First-principles data

## Al2InIr3 [P4/mmm], (110) surface plane, 8.4 Å film
PET-MAD-S 1.6 (machine-learned potential) results
surface energy γ: 1.96 J m⁻²

## GePdTi [P-6m2], (11-20) surface plane, 10.6 Å film
rMS-RPBEl results
remark: doubtful: it includes the strain energy of another functional's geometry
surface energy γ: 1.74 J m⁻²

## MgRuAs [Pnma], neutral As interstitial, 24-atom cell
r2SCAN results
maximum host-atom displacement: 1.199 Å

## ceria (CeO2), neutral N at an interstitial site, 24-atom cell
PBEsol results
maximum host-atom displacement: 0.207 Å

## Co5Pd [P4/mmm]
PBEsol results
a-axis lattice constant: 2.538 Å
c-axis lattice parameter: 10.39 Å
volumetric mass density: 9.951 g/cm³
average nearest-neighbour interatomic distance: 2.442 Å
shortest interatomic distance: 2.417 Å

## CoP2W [P63/mmc], Cu on the Co site, 1 in 8
r2SCAN results
a-axis lattice constant: 3.303 Å
c-axis lattice parameter: 11.18 Å
average nearest-neighbor distance at the 6-coordinate dopant site: 2.341 Å
volume change per atom: 1.040 %

## Al3As3In3P2Sb [Pmm2]
r2SCAN results
average electron effective mass: 0.11 m_e

## ReO3 [P6/mmm], (10-10) surface, 15.4 Å film
HSE12s+SOC results
remark: doubtful: it includes the strain energy of another functional's geometry
surface energy γ: 1.24 J m⁻²

## TiTa2Nb3Ru6 [I4mm], neutral Ta vacancy (next to 1 Nb, 8 Ru, 4 Ta and 1 Ti), 24-atom cell
MS0 results
remark: doubtful: the average over energy may be far from the value at the Fermi level itself, and can even change the other way
DOS within ~0.4 eV of E_F: 0.661 states/eV per atom

## MoPd2 [I4/mmm], neutral O interstitial, 27-atom cell
PBEsol+DMFT results
highest long-lived on-site d-electron moment in the paramagnetic (PM) phase: 0.154 Bohr magnetons
largest unscreened (instantaneous) d-shell local moment: 1.809 Bohr magnetons

## AsSe2 [C2/m], Bi on the Se site (next to 1 Se), 1 in 24
vdW-DF-cx results
remark: doubtful: it includes the strain energy of another functional's geometry
ΔE_sub: 0.55 eV

## Au3CuSn3 [R-3]
PBEsol results
formation energy per atom: -0.07 eV per atom

## Hf2S [P63/mmc], (10-11) surface plane, 5.6 Å film
PBEsol results
surface energy γ: 2.03 J m⁻²

## Co3Cu6TiZr2 [Fmmm]
LDA results
remark: doubtful: it includes the strain energy of another functional's geometry
formation energy per atom: -0.20 eV per atom

## Fr4ClBr3 [Pm-3m]
HSE06 results
calculated largest E_g near the Fermi energy: 5.047 eV
calculated HOMO-LUMO gap: 5.047 eV

## Ru [R-3m], neutral Ru vacancy (site 1 of 2), 36-atom cell
HSE06 results
DOS within ~0.4 eV of E_F: 0.672 states/eV per atom

## 4H-CSi, Zn on the Si site (site 2 of 2), 1 in 16
MS1 results
remark: doubtful: the moment doesn't fit the electron count, so bands are partly filled on this k-mesh
total spin magnetic moment of the cell: 1.309 Bohr magnetons
maximum local spin moment: 0.168 Bohr magnetons

## In3S2Se2 [R3m], N on the S site (site 1 of 2), 1 in 8
SG4 results
remark: doubtful: it includes the strain energy of another functional's geometry
ΔE_sub: 1.26 eV

## Cr5Se2Te6 [C2/m]
HISS results
maximum local spin moment: 3.508 Bohr magnetons

## BeCdSn2As4 [I-4], (100) surface, 5.8 Å film
PBEsol results
electron affinity: 4.36 eV

## AlTi3 [P63/mmc], Ge on the Ti site, 1 in 18
PBEsol results
calculated HOMO-LUMO gap: 0.000 eV

## Ti3W4 [R-3m], (0001) surface plane, 12.7 Å film
HSE12s results
work function Φ: 4.50 eV

## AsGa2In2P3 [R3m], neutral vacant P site (site 3 of 6), 48-atom cell, from the pure elements
PBEsol results
defect formation enthalpy ΔH_f: 2.51 eV

## Ba2In3MgPd4 [P-4m2], neutral Mg-on-Pd antisite (site 1 of 3), 30-atom cell
HSE06 results
DOS within ~0.4 eV of E_F: 0.479 states/eV per atom

## MoTa3W2 [Cmmm], (010) surface plane, 20.3 Å film
PBEsol results
work function Φ: 4.76 eV

## NbWGe2Si2 [C2/m]
PBEsol results
DOS within ~0.2 eV of E_F: 0.260 states/eV per atom

## Pt3Se8Ta [P-3m1]
OFR2 results
DOS within ~0.4 eV of E_F: 0.246 states/eV per atom

## Pd [Fm-3m], substitutional Re, 3.7% Re
PBEsol results
DOS within ~0.4 eV of E_F: 1.492 states/eV per atom

## Cd2MgTe4Zn [R3m], Sb on the Te site (next to 1 Cd and 3 Zn), 1 in 16
LDA results
remark: doubtful: it includes the strain energy of another functional's geometry
ΔE_sub: 1.45 eV

## B2 InRh, Cr on the Rh site, 1 in 16
r2SCAN results
ΔE_sub: 1.36 eV

## BiN2SnTi4 [P-6m2], neutral vacant Ti site (site 1 of 2), 32-atom cell, from the pure elements
r2SCAN+rVV10 results
remark: doubtful
defect formation enthalpy ΔH_f: 1.83 eV

## 2H-S2Sn, isolated sheet, 3 layers
r2SCAN+rVV10 results
average electron effective mass: 0.38 m_e